Calculated properties

Calculations on a Zn atom (bonded to 3 O and 1 H; to 3 O without the defect; 1.71 Å from the defect) at interstitial H (charge -1; as H on metal; nearest metals Zn at 1.7 Å, Zn at 1.7 Å, Zn at 2.8 Å, Zn at 3.1 Å and Ga at 3.2 Å) in non-crystalline Ga-Zn oxide of metal composition Ga:Zn = 1:1 with r2SCAN meta-GGA (remark: not checked against measurements; a learned potential made the glass; usually not the lowest form at this charge; without the cell's charged background, about 0.2 eV higher per unit of positive charge; with the core hole its sign may differ) yield an initial-state Zn 1s binding-energy shift (relative to its element's mean in the defect-free film) of 0.28 eV and an initial-state Zn 1s binding-energy shift (relative to the same atom without the defect) of -0.34 eV.
Calculations on a Zn atom (bonded to 5 O; to 4 O without the defect; 2.40 Å from the defect) at interstitial H (charge -1; as a hydroxyl; nearest metals Zn at 2.4 Å, In at 2.6 Å, Ga at 2.6 Å, Ga at 2.6 Å and Zn at 2.7 Å) in non-crystalline In–Ga–Zn oxide with [In]:[Ga]:[Zn] = 1:3:6 with r2SCAN meta-GGA (remark: not checked against measurements; a learned potential made the glass; metals trap two of the electrons, and in HSE06 such forms are almost never as stable as charge +1; without the cell's charged background, about 0.2 eV higher per unit of positive charge; with the core hole its sign may differ) yield an initial-state Zn 1s binding-energy shift (relative to its element's mean in the defect-free film) of 0.32 eV and an initial-state Zn 1s binding-energy shift (relative to the same atom without the defect) of 0.00 eV.